DFT results

[r2SCAN] low-density non-crystalline InGaZnO₄ (mass density 5.24 g/cm³), O atom (bonded to 1 In, 1 Ga and 1 Zn; 2.83 Å from the defect) at an O vacancy holding one H (charge +1; as H on metal; the missing O was bonded to 2 Ga and 1 Zn; nearest metals Ga at 1.7 Å, Ga at 1.8 Å, Zn at 3.4 Å, Ga at 3.9 Å and In at 3.9 Å) (remark: not checked against measurements; a learned potential made the glass; without the cell's charged background, about 0.2 eV higher per unit of positive charge; with the core hole its sign may differ): O 1s XPS binding energy shift (initial-state approximation) referenced to the mean of all O sites in the defect-free film = 0.05 eV, change in the atom's initial-state O 1s binding energy on introducing the defect = 0.25 eV